Cl on O's site in amorphous In-Ga-Zn oxide (In:Ga:Zn = 1:1:2), at an O site originally bonded to Zn at 1.94 Å, Zn at 2.00 Å, In at 2.12 Å, Ga at 2.14 Å
functional: HISS
remark: a learned potential made the glass; not checked against measurements; one site in one model; includes a lasting rearrangement of the glass
O vacancy filling energy relative to ½Cl2 (q = 0 empty, q = +1 filled, E_F at the CBM, negative if exothermic): -1.78 eV
O vacancy filling energy relative to ½Cl2 (q = +2 empty, q = +1 filled, E_F at the CBM, negative if exothermic): -3.61 eV

nitrogen incorporated in place of oxygen in an amorphous Ga-Zn-O network (Ga-to-Zn ratio of 1 to 5), in place of an O atom that was bonded to four Zn atoms at 1.93, 1.95, 1.95 and 2.02 Å
functional: HSE06 hybrid DFT
remark: a learned potential made the glass; not checked against measurements, and a related check on crystals missed; one site in one model
O vacancy filling energy relative to ½N2 (q = +2 empty, q = -1 filled, E_F at the CBM, negative if exothermic): -1.95 eV